HSE06 on r2SCAN geometries gives an H atom (neighbours In at 1.88 Å (which has 4 O), In at 1.92 Å (4 O); nearest O at 2.74 and 2.82 Å) at an O vacancy holding one H (charge +1; as H on metal; the missing O was bonded to 2 In and 1 Ga; nearest metals In at 2.0 Å, In at 2.2 Å, Ga at 2.9 Å, Ga at 3.1 Å and Zn at 3.2 Å) in reduced-density amorphous InGaZnO₄ (ρ = 5.53 g cm⁻³) (remark: such values missed their lab check, which had only other elements; a learned potential made the glass) a ²H quadrupole coupling constant C_Q of 0.050 MHz and a η (EFG) of 0.43.
rev-vdW-DF2 predicts that the reaction RuO(PhEt)* → Ru(PhEt)* + O* on Ru(10-11) (PhEt: ethylbenzene) (remark: this method puts whole depositions too far uphill) has a reaction energy E_rxn, non-interacting separate adsorbates of -0.18 eV.
rev-vdW-DF2 predicts that the dissociation of adsorbed CH₃CH₂O into adsorbed CH₃CHO and H on Mo(110) (remark: not checked against measurements) has a reaction energy E_rxn, non-interacting separate adsorbates of -0.13 eV.
hybrid DFT (HSE06) gives an O vacancy near the interface of nitrided SiO2 on the polar faces of 4H-SiC (4.3 Å into the amorphous SiO2 from interface 2, the C face, (000-1), of 4H-SiC against nitrided SiO2, at a site bonded to 2 Si) (remark: one site in one model; not converged with the cell's size; this method missed its lab check) an Et − Ev (+2/0), 4H-SiC of 0.21 eV, a +2/0 charge-transition level with respect to the 4H-SiC CBM, positive below it of 2.93 eV, an E(+2/0) − EV, with EV of amorphous SiO₂ of 2.52 eV and a separation between the amorphous SiO₂ conduction-band edge and the +2/0 trap level, EC − Et of 4.95 eV.
DFT (r2SCAN) gives an In atom (bonded to 5 O at 2.08 to 2.30 Å) in amorphous In-Zn oxide (In:Zn = 1:5) (defect-free, quenched sample 1) (remark: such values missed their lab check, which had only other elements; a learned potential made the glass) a quadrupole coupling constant C_Q of ¹¹⁵In of 112 MHz and a η (EFG) of 0.89.
PBEsol + Landauer transport predicts that the asymmetric 40.5° grain boundary (5 -14 3)/(-5 -13 6) (Σ23) in CsCl-type RhAl (remark: the same calculation in r2SCAN missed its lab check on pure metals' clean boundaries; a form of nearly equal energy has another resistance; may not be converged) has an area-normalized resistance of 3.44 fΩ m², a 1 − T̄ for electrons incident from the (5 -14 3) grain (T̄ = mean transmission probability) of 61.2 %, a 1 − T̄ for electrons incident from the (-5 -13 6) grain (T̄ = mean transmission probability) of 60.0 % and an areal Landauer conductance of 0.1761 ×10¹⁵ S/m².
r2SCAN+rVV10 gives S_Se in free-standing monolayer penta-PdSe₂ (remark: a lower bound, as the guest's own compounds aren't counted; not checked against measurements) an E^f[D^0] at the Se-rich limit, with α-S as the S reservoir of -0.02 eV and an E^f[D^0] at the Pd-rich limit, with α-S as the S reservoir of -0.27 eV.
DFT (PBEsol) predicts that the ledge along [1-11] on the (110)-oriented surface of AlRu (Pm-3m, cubic) (unreconstructed monolayer-high step modeled by a (6 5 -1) vicinal slab with 13.4 Å terraces, at the Ru site having 8 neighbors within a radius of 3.09 Å) has an outward displacement from the bulk position normal to the vicinal surface of -0.18 Å, an average change from bulk in the lengths of bonds to neighboring atoms of -2.7 % and a centroid of the occupied d-projected DOS with respect to EF of -1.84 eV.
DFT (r2SCAN) predicts that amorphous Ta₂O₅ with one added Cu atom (net charge +1, mean of per-cell minimum-energy sites) (remark: this method missed its lab check; a learned potential made the glass) has a d_min(Cu–X), X = any neighbouring atom of 1.88 Å.
r2SCAN-D4//ωB97X-D3(BJ) gives gaseous HfClBr2 (name: dibromochlorohafnium) (remark: not checked against measurements) a VIE of 7.93 eV, an IE_ad of 7.64 eV, a vertical electron affinity (VEA) of 1.11 eV, an adiabatic electron affinity of 1.13 eV and a vertical detachment energy of the anion of 1.24 eV.
PBE0-D3(BJ)//ωB97X-D3(BJ) predicts that gaseous CrO2F⁻ (triplet, anion of: fluorodioxochromium) (remark: the singlet is spin-contaminated, so the true gap may differ much) has a singlet–triplet splitting ΔEST (singlet minus triplet, no ZPE) of 0.32 eV.
r2SCAN+rVV10 predicts that a free-standing (100) film of 8 cation layers cut from anatase (I41/amd) TiO2 (2×1 cell, with 7 H2O taken up on each face per 72 Å² cell) (remark: the same calculation in HSE06 missed its lab check; some molecules are loosely bound and turn easily; sensitive to the arrangement of H; the k-mesh can miss a band edge) has an ionisation energy I from bulk Ev (mean of top and bottom faces) of 6.63 eV.
RPBE//rev-vdW-DF2 gives H₂* dissociation to 2 H* on the Rh(111) surface covered with 2.5 EtCp per nm² (cell cross-section 1.57 nm^2) (remark: not checked against measurements; an adsorbed state may be short-lived; it may split as it lands) a reaction energy E_rxn, non-interacting separate adsorbates of -0.55 eV.
ωB97M-V//PBE0-D3(BJ) gives the gas-phase reaction Sn(CF3)Cl3 → SnCl3 + CF3 a ΔH_diss(298 K) of the bond of 240.5 kJ mol⁻¹, a ΔGr at 298 K and 1 bar of 187 kJ mol⁻¹, a ΔGr at 500 K and 1 bar of 148 kJ mol⁻¹ and a ΔGr at 700 K and 1 bar of 110 kJ mol⁻¹.
LC-ωPBE-D3(BJ)/SMD//B3LYP-D4 gives the aqueous cleavage of the Zr-O bond of Zr(OH)3-OSi(OH)3 (a cluster model of a silicate of Zr) by HF with H3O⁺ (3 further explicit waters, etchant at 1 mol/L, its parts already together, a path on which the metal first binds the new group) (remark: this method missed its lab check; the change with temperature is unreliable; the metal has fewer neighbors than in many solids, so may react far more easily than its film; the metal may hold too few waters; ωB97M-V's barriers on metals are below measured ones; forms with a further bridge, which can be much lower, were left out) a common logarithm of the transition-state theory (TST) rate per bond per second with 1 molar pre-associated etchant at 80 °C of 3.4.
r2SCAN+rVV10 + SOC predicts that Ti adsorbed on free-standing monolayer 1T-ZrS₂ (remark: such values missed their lab check) has a (0/1-) charge transition level above the VBM of 1.50 eV, a (0/1-) charge transition level below the CBM of 0.00 eV, a vacuum-referenced (0/-1) charge transition level of -5.26 eV, a (1-/2-) charge transition level above the VBM of 1.77 eV, a (1-/2-) charge transition level below the CBM of -0.28 eV and a vacuum-referenced (-1/-2) charge transition level of -4.98 eV.